[MACE-MPA-0 (machine-learned potential)] trigonal GaInAsBi (space group P3m1): formation enthalpy = -0.11 eV/atom
[PBE+D3(BJ)] B1 rubidium chloride: formation enthalpy = -2.14 eV/atom [expt.: formation enthalpy = -105.1 kcal/mol (NaCl type, 298 K)]
[DFT (PBE)] cubic palladium(II) selenide (PdSe) (space group Fm3̄m): formation enthalpy = -0.21 eV/atom
[optB88-vdW] tetragonal ScSnInC₂ (space group P4̄m2): formation enthalpy = 0.71 eV/atom
[DFT (PBE)] tetragonal La₂RuAlO₆ (space group P4/mmm) (remark: doubtful: it includes the strain energy of another functional's geometry): formation enthalpy = -2.63 eV/atom
[PBEsol+D3(BJ)] Al2PSb (space group P-4m2): formation enthalpy = -0.21 eV/atom
[LAK] HfTi2Ta2N5 (space group R3m) (remark: doubtful: it includes the strain energy of another functional's geometry): formation enthalpy = -1.43 eV/atom
[DFT (LDA)] trigonal ordered Si₀.₅Ge₂.₅C (space group P3m1) (remark: doubtful: it includes the strain energy of another functional's geometry): formation enthalpy = 0.46 eV/atom
[DFT (PBEsol)] trigonal HfSi₃O₈ (space group P3m1): formation enthalpy = -2.94 eV/atom
[RPBE] cubic LaBiAl₂O₆ (space group Fm3̄m): formation enthalpy = -2.40 eV/atom
[BLYP] tetragonal sodium calcium orthosilicate (Na₂CaSiO₄) (space group I4̄2m) (remark: doubtful: it includes the strain energy of another functional's geometry): formation enthalpy = -2.50 eV/atom
[PBE+U] rhombohedral SrFe₂Mn₂O₈ (space group R3̄): formation enthalpy = -1.91 eV/atom
[DFT (PBEsol)] tetragonal CsReS₄ (space group I4₁/amd) (remark: doubtful: it includes the strain energy of another functional's geometry): formation enthalpy = -0.54 eV/atom
[DFT (LDA)] tetragonal CsPb2Br5 (space group I4/mcm) (remark: doubtful: it includes the strain energy of another functional's geometry): formation enthalpy = -1.40 eV/atom
[PBE+U] monoclinic K₂Ti₇V₂O₁₉ (space group C2/m): formation enthalpy = -3.09 eV/atom
[DFT (PBEsol)] hexagonal Ag₃Ni₃Sn₂ (space group P6̄m2): formation enthalpy = 0.02 eV/atom